DFT results

DFT-HSE06 run on Cd2 Mg1 O3 [No. 9] finished: ion-clamped dielectric constant = 3.83, optical index n = 1.96, birefringence magnitude = 0.007, reflectivity below the band gap = 0.105, electronic polarizability αe = 10.2 Å³ per formula unit
DFT-HSE06 run on In6 O12 W1 [No. 148] finished: ion-clamped dielectric constant = 4.49, optical index n = 2.12, birefringence magnitude = 0.055, reflectivity below the band gap = 0.129, electronic polarizability αe = 30.1 Å³ per formula unit